| Formula | Space group | Theory | Remark | Result |
|---|---|---|---|---|
| LuInN2 | I41/amd | r2SCAN meta-GGA | doubtful | hole conductivity effective mass (directional harmonic mean) 0.449 m_e |
| tetragonal AlHf$_{2}$Pt$_{2}$Sb | I$\bar{4}$2d, no. 122 | PET-OMAD-S (machine-learned potential) | - | minimum optical phonon frequency ω$_{min}$ at the Γ point (imaginary modes negative) 94.49 cm⁻¹; direction-averaged lattice contribution to the thermal conductivity at 300 K 13.52 W/m·K; in-plane (⊥ c) lattice thermal conductivity at 300 K 14.13 W/m·K; κ$_{L}$,c(300 K) 12.29 W/m·K; Tr(κ$_{L}$)/3 at 300 K with zero isotopic mass variance 13.63 W/m·K |
| tetragonal F$_{4}$La$_{2}$S$_{2}$Sr | I4/mmm, no. 139 | HSE06 hybrid DFT | - | average volume per atom 18 Å^3/atom |
| orthorhombic BrGaS | Pmn2$_{1}$, no. 31 | r2SCAN+D4 | - | average volume per atom 25 Å^3/atom |